Calculated properties

| Formula | Symmetry | Functional | Result |
|---|---|---|---|
| Ag12Ga7Mg2 | P-3, #147 | DFT (r2SCAN) | mean Bader basin volume (Mg) 6.6 Å³; mean Bader basin volume (Ag) 18.7 Å³; mean Bader basin volume (Ga) 17.5 Å³ |
| PbBiInCl6 | P-31c | r2SCAN+rVV10 | mean Bader basin volume (Pb) 24.6 Å³; mean Bader basin volume (Bi) 20.4 Å³; mean Bader basin volume (In) 31.3 Å³; mean Bader basin volume (Cl) 35.2 Å³ |